Calculated properties

O vacancy near the interface of nitrided SiO2 on Si0.75Ge0.25(110) strained to Si, site in the amorphous SiO2 film, 3.4 Å off interface 1, CN = 2 (Si) / HSE06 (remark: one site in one model) / net spin moment (charge state 0): 0.00 μB / shortest distance across the vacancy, Si-Si (charge state 0): 2.50 Å
amorphous ternary oxide containing indium and gallium in a mole ratio of 1 to 2, O atom (bonded to 1 In and 2 Ga; 2.42 Å from the defect) at interstitial H (charge +1; as a hydroxyl; nearest metals Ga at 2.5 Å, In at 2.6 Å, Ga at 2.7 Å, Ga at 2.8 Å and In at 3.2 Å) / r²SCAN (remark: such values missed their lab check; a learned potential made the glass) / quadrupole coupling C_Q of ¹⁷O: 4.67 MHz / field-gradient asymmetry η: 0.11
H-containing amorphous SiOCN (11 at.% H, simulated as Si40O40N18C10H14), reaction Si-N + H2S → Si-SH + H-N of one molecule with one Si-N bond, attack on Si bonded to 1 O and 3 N, at one 1.72 Å bond chosen for a low-energy TS, the leaving N linked to 1 H and 2 Si with angles of 116° and 116° to that bond / rev-vdW-DF2 on r²SCAN+rVV10 geometries (remark: the same calculation in r2SCAN+rVV10 missed its lab check on reaction energies; the glass is a bond-switching model; the attacked bond doesn't fully break) / reaction energy (from the free gas and the empty glass, negative if favourable): -0.07 eV
H-covered Si(001)-(2×1) with unrebonded SB step edges, apart from the reacting sites, reaction BH2* + H* → BH* + H2(g) (elimination from an adsorbed fragment; the group's H leaves with the other site's H) at two neighbouring atoms of a step's edge (Si-BH2 and Si-H), 4.73 nm² surface cell / transition-state theory on RPBE//r²SCAN+rVV10 (remark: not checked against measurements; a spin crossing wasn't calculated) / log10 of the rate constant of crossing the barrier in s⁻¹ (400 °C): -4.6 / log10 of the rate constant of crossing the barrier in s⁻¹ (600 °C): -0.5 / log10 of the rate constant of crossing the barrier in s⁻¹ (800 °C): 2.1 / log10 of the rate constant of crossing the barrier in s⁻¹ (1000 °C): 3.8
amorphous mixed oxide of indium, gallium and zinc in the atomic proportions 3:2:1, O atom (bonded to 1 In, 1 Ga and 1 Zn; 3.00 Å from the defect) at interstitial H (charge -1; as a hydroxyl; nearest metals Ga at 2.5 Å, Ga at 2.6 Å, Ga at 2.6 Å, In at 2.8 Å and In at 2.8 Å) / r²SCAN (remark: not checked against measurements; a learned potential made the glass; it may ionize in a larger cell; metals trap two of the electrons, and in HSE06 such forms are almost never as stable as charge +1; includes a lasting rearrangement of the glass; without the cell's charged background, about 0.2 eV higher per unit of positive charge; with the core hole its sign may differ) / initial-state O 1s binding-energy shift (relative to its element's mean in the defect-free film): 0.05 eV / initial-state O 1s binding-energy shift (relative to the same atom without the defect): 0.23 eV
CH4(ads) → CH3(ads) + H(ads) over CH3-precovered (6.8 per nm²) Co/Si-terminated CoSi(100), surface cell area 1.17 nm² / harmonic transition-state theory on r²SCAN+rVV10//rev-vdW-DF2 (remark: the same calculation in rev-vdW-DF2 missed its lab check on clean surfaces' barriers; the slab's lower magnetic state isn't used) / log10 of the forward rate constant in s⁻¹ (200 °C): 0.2 / log10 of the forward rate constant in s⁻¹ (300 °C): 1.9 / log10 of the forward rate constant in s⁻¹ (400 °C): 3.1 / log10 of the reaction probability per collision from the gas (300 °C, if the layer doesn't block it): -9.7
diamond-cubic Ge [Fd-3m], P on Ge's site next to P on Ge's site, net spin 0 μB at charge +2 and 1 μB at charge +1 / DD-r²SCAN (remark: the pair isn't bound at some charges; such barriers missed their lab check, and real ones can be far lower) / classical capture barrier from the configuration-coordinate curves (hole capture at charge +1): 0.06 eV
reaction Ni(Me-amd)2* → Ni(Me-amd)* + Me-amd* on Ni/Si-terminated NiSi(111) precovered with 2.6 H per nm², 1.54 nm² cell, Me-amd: N,N'-dimethylacetamidinate / optB88-vdW//rev-vdW-DF2 (remark: the same calculation in rev-vdW-DF2 missed its lab check on clean surfaces' barriers; the saddle has no imaginary mode on a rigid slab) / activation barrier from the adsorbed reactant: 0.32 eV / energy of the transition state relative to the gas-phase reactant: -4.28 eV / energy of the transition state less that on the clean surface, both relative to the gas: 0.47 eV
As2Se3 in the amorphous state, one NO molecule, at the migration bottleneck of one glass model, centred 1.96 Å from the nearest atom before gas insertion, tightest contact 2.66 Å from guest N to host Se / r²SCAN+rVV10 (remark: not checked against measurements; a learned potential made the glass; the search can miss sites where the gas takes an electron or reacts) / barrier to permeation (highest point of the easiest path through the glass, relative to the free gas): 0.39 eV / barrier to diffusion (highest point of the easiest path through the glass, relative to the lowest site): 0.72 eV / zero-point correction to the barrier to permeation: 0.03 eV
hydroxylated anatase TiO2(001) at a terminal OH coverage of 4.7 nm⁻², N atom (in C4H12NSi; bonded to 2 C and Si) of the adsorbed product of the step O-H* + SiH2(NEt2)2 → O-SiH2(NEt2)* + HNEt2, adsorbed at a surface density of 0.78 × 10¹⁴ per cm² / r²SCAN ΔSCF on r²SCAN+rVV10 geometries (remark: not checked against measurements; the real surface's full reconstruction is left out; the product may have lower forms) / core-level N 1s binding-energy shift (relative to N bonded to 2 C and Si in gaseous SiH2(NEt2)2): -0.19 eV / initial-state part of the N 1s shift (relative to N bonded to 2 C and Si in gaseous SiH2(NEt2)2): 0.73 eV / final-state (screening) part of the N 1s shift (relative to N bonded to 2 C and Si in gaseous SiH2(NEt2)2): -0.92 eV
surface-bound PF3 on the (100) facet of rhodium, surface cell area 1.16 nm² / rev-vdW-DF2 / mean adsorption energy per adsorbate (negative if bound) (6.0 per nm²): -1.45 eV / mean adsorption energy per adsorbate (negative if bound) (6.9 per nm²): -1.14 eV
the gas-phase ligand exchange MoOF4 + Al(C2H5)3 → MoO(C2H5)F3 + Al(C2H5)2F / ωB97M-V//ωB97X-D3(BJ) (remark: not checked against measurements) / reaction enthalpy at 298 K: -100.5 kJ/mol / Gibbs energy of reaction at 100 °C and 1 bar: -106.7 kJ/mol / Gibbs energy of reaction at 200 °C and 1 bar: -108.7 kJ/mol / Gibbs energy of reaction at 300 °C and 1 bar: -110.7 kJ/mol / Gibbs energy of reaction at 400 °C and 1 bar: -112.8 kJ/mol
hexagonal Ta2AlC [P63/mmc], bismuth atom occupying a tantalum lattice site / r²SCAN / magnetic moment of Bi: 0 μB / relaxation volume: 11.3 Å³ / shortest Bi-Al distance: 2.72 Å / shortest Bi-C distance: 2.99 Å / shortest Bi-Ta distance: 3.23 Å
gas-phase dissociative ionization e⁻ + TaCl4(Me-amd) → TaCl3(Me-amd) + Cl⁺ + 2 e⁻, Me-amd: N,N'-dimethylacetamidinato / r²SCAN-D4//ωB97X-D3(BJ) (remark: not checked against measurements) / thermochemical threshold energy at 0 K: 17.09 eV
A-La2O3, carbon atom occupying an oxygen lattice site, total spin moment of 1 μB in the +3 charge state and 2 μB in the +2 charge state, with a metastable structure in the +2 charge state / r²SCAN (remark: one charge is never the lowest (negative U); such energies were too low in their lab check) / vertical photoionization energy (electron release from charge +2): 2.00 eV
the aqueous equilibrium [Au(C2H3O2)(H2O)] ⇌ [Au(C2H3O2)(OH)]⁻ + H⁺, ligand, in any protonation state: acetate / r²SCAN-D4/SMD//B3LYP-D4 with 12 explicit outer waters (remark: the same calculation in ωB97M-V/SMD missed its lab check; the method's mean absolute error on like measurements is 2.6 log units) / pKa at 25 °C: 5.5
gaseous Ni(OMe), name: methoxonickel / binary-encounter-Bethe (BEB) theory on G0W0 levels//ωB97X-D3(BJ) (remark: not checked against measurements) / electron-impact ionization rate coefficient (Maxwellian electrons, kT = 2 eV): 4.3e-16 m³/s / electron-impact ionization rate coefficient (Maxwellian electrons, kT = 3 eV): 2.7e-15 m³/s / electron-impact ionization rate coefficient (Maxwellian electrons, kT = 5 eV): 1.5e-14 m³/s / electron-impact ionization rate coefficient (Maxwellian electrons, kT = 10 eV): 6.7e-14 m³/s
diamond(111) slab whose top C atoms each bear a single H, Cl atom (in ClMoO2; bonded to Mo) of the adsorbed product of the step C-H* + MoO2Cl2 → C-MoO2Cl* + HCl, adsorbed at a surface density of 1.14 × 10¹⁴ per cm² / PBEsol ΔSCF on r²SCAN+rVV10 geometries (remark: not checked against measurements; the product may have lower forms; less sure, as electrons probably drifted into a level that the hole pulls down) / core-level Cl 2p3/2 binding-energy shift (relative to Cl bonded to Mo in gaseous MoO2Cl2): -3.02 eV
α-quartz SiO2(10-10) with 7.6 vicinal silanols per nm², B atom (bonded to 3 Cl, and to O of the surface) of intact adsorbed BCl3, adsorbed at a surface density of 0.76 × 10¹⁴ per cm² / r²SCAN ΔSCF on r²SCAN+rVV10 geometries (remark: its lab check passed, but had no case like this) / core-level B 1s binding energy (from the vacuum level of the adsorbate-free surface, calibrated to one measured line): 198.99 eV
interstitial H near the amorphous Al2O3/β-Ga2O3(-201) interface, 4.7 Å into the amorphous Al2O3 from interface 1, bonded to 1 O at charge +1, bonded to 2 Al at charge -1, Fermi level at the VBM of β-Ga2O3, against H2 molecules / HSE06 (remark: one site in one model; its depth differs with its charge; not checked against measurements) / formation energy (charge +1): -3.99 eV
reaction N2* → 2 N* on Al/Cu-terminated θ-CuAl2(101) / harmonic transition-state theory on rev-vdW-DF2 (remark: this method missed its lab check on barriers; the surface itself rearranges) / log10 of the backward rate constant in s⁻¹ (300 °C, per site at unit coverages): -12.0
individual Ni adatom at the Ir(111) B-step with triangular microfacets / transition-state theory on r²SCAN+rVV10 (remark: this method missed its lab check on barriers; the search for paths was incomplete; a saddle lies slightly off the traced path) / rate per path of hopping along the step's foot (25 °C): 140 s⁻¹ / rate per path of hopping along the step's foot (100 °C): 15000 s⁻¹ / rate per path of hopping along the step's foot (250 °C): 2.9e+06 s⁻¹ / rate per path of hopping along the step's foot (400 °C): 5.5e+07 s⁻¹
free-standing (101) slab of polar orthorhombic (Pca21) HfO2 with 8 cation layers, polar axis along c, 4 H2O adsorbed on each surface per 36 Å² cell / r²SCAN+rVV10 (remark: not checked against measurements; the bare film is only metastable; it may have no barrier to the lower form; some molecules are loosely bound and turn easily; sensitive to the arrangement of H; only metastable) / change in ionisation energy from the bare film (from the bulk band edge, mean of both faces): -0.62 eV
bixbyite In2O3, vacancy–titanium defect pair (V_In–Ti_In), 6-fold O-coordinated In site (mean distance 2.18 Å) and 6-fold O-coordinated In site (mean distance 2.19 Å), total magnetic moment 1 μB for q = -1 and 0 μB for q = -2, metastable configuration for q = -1 / DD-r²SCAN + one-dimensional multiphonon theory with HSE06 coupling (remark: one charge is never the lowest (negative U); the host also self-traps holes; from an extrapolated curve; such values missed their lab check badly, and real capture can be far faster) / direct multiphonon capture cross-section at 300 K (hole capture at charge -2): 7e-16 cm²